Calculated properties

cubic BAs (F-43m), +2.4% uniaxial strain along [111]
functional: PBE+D3
E_strained − E_unstrained: 7.612 meV atom⁻¹
σ_uniaxial (tensile > 0): 7.248 GPa

K2Te (Fm-3m), +2% biaxial strain in the (001) plane
functional: PBE+D3
E_strained − E_unstrained: 2.273 meV atom⁻¹
average in-plane normal stress (+ tensile, − compressive): 0.443 GPa

beta-magnesium silicide, (001) in-plane biaxial strain of -2.4%
functional: DFT-LDA
E_strained − E_unstrained: 10.82 meV atom⁻¹
average in-plane normal stress (+ tensile, − compressive): -3.633 GPa

B3 beryllium selenide, [111] axis strained uniaxially by +1.5%
functional: DFT-LDA
E_strained − E_unstrained: 1.719 meV atom⁻¹
σ_uniaxial (tensile > 0): 2.422 GPa

BeTe (beryllium telluride) (F4̄3m, No. 216), (001) in-plane biaxial strain of +1.5%
functional: PET-OMAD-S (machine-learned potential)
E_strained − E_unstrained: 3.068 meV atom⁻¹
average in-plane normal stress (+ tensile, − compressive): 1.457 GPa

rutile-type osmium dioxide, (110) in-plane biaxial strain of -4.5%
functional: PET-OMat-S (machine-learned potential)
E_strained − E_unstrained: 104.3 meV atom⁻¹
average in-plane normal stress (+ tensile, − compressive): -36.49 GPa

CaF2-type cobalt disilicide, [110] axis strained uniaxially by +1%
functional: GFN1-xTB (tight binding)
E_strained − E_unstrained: 0.608 meV atom⁻¹
σ_uniaxial (tensile > 0): 1.385 GPa

alpha-germanium telluride, (0001) in-plane biaxial strain of -3%
functional: DFT (PBE)
E_strained − E_unstrained: 14.47 meV atom⁻¹
average in-plane normal stress (+ tensile, − compressive): -2.789 GPa

wurtzite GaN (P63mc), +1.6% biaxial strain in the (11-20) plane, other dimensions held
functional: Stillinger-Weber (force field)
E_strained − E_unstrained: 8.767 meV atom⁻¹
average in-plane normal stress (+ tensile, − compressive): 7.465 GPa

Ir (iridium), [001] axis strained uniaxially by +2.4%
functional: PET-MAD-S 1.6 (machine-learned potential)
E_strained − E_unstrained: 9.466 meV atom⁻¹
σ_uniaxial (tensile > 0): 9.027 GPa

wurtzite ZnO (P63mc), +3.6% biaxial strain in the (0001) plane
functional: PET-MAD-S 1.6 (machine-learned potential)
E_strained − E_unstrained: 20.05 meV atom⁻¹
average in-plane normal stress (+ tensile, − compressive): 7.228 GPa

MgMoN2 (P63/mmc), +2% biaxial strain in the (0001) plane, other dimensions held
functional: DFT (PBEsol)
E_strained − E_unstrained: 16.30 meV atom⁻¹
average in-plane normal stress (+ tensile, − compressive): 13.36 GPa

vacancy-ordered double perovskite cesium hexachlorostannate (Fm3̄m, No. 225), (001) in-plane biaxial strain of +1%
functional: DFT (r2SCAN)
E_strained − E_unstrained: 0.142 meV atom⁻¹
average in-plane normal stress (+ tensile, − compressive): 0.182 GPa

stishovite (SiO2) (P42/mnm), +2% uniaxial strain along [110]
functional: non-SCC DFTB (tight binding)
E_strained − E_unstrained: 5.565 meV atom⁻¹
σ_uniaxial (tensile > 0): 11.61 GPa

AlInP₂ (P4̄m2, No. 115), [110] axis strained uniaxially by +0.8%
functional: PET-OMat-S (machine-learned potential)
E_strained − E_unstrained: 0.360 meV atom⁻¹
σ_uniaxial (tensile > 0): 0.593 GPa

BrKO₃ (R3m, No. 160), (0001) in-plane biaxial strain of +2.4%
functional: DFT (r2SCAN)
E_strained − E_unstrained: 2.388 meV atom⁻¹
average in-plane normal stress (+ tensile, − compressive): 1.003 GPa